crystal  space group  case  functional  remark  result
GaRuCaSr  Pm  -  HSE03  -  calculated band gap E_g 0.00 eV
Co4Cu3NiP4  I-42m  -  vdW-DF2  doubtful: it includes the strain energy of another functional's geometry  formation energy from the elements 0.07 eV/atom
Ag4YLa3O4  I4mm  -  PBEsol  -  V/N 19.8 Å³ per atom
(100) PtCo2Mo surface  I-4m2  3.7 Å slab  PBEsol  doubtful: this method may have relaxed the cell to another structure than the given one  work function Φ 5.02 eV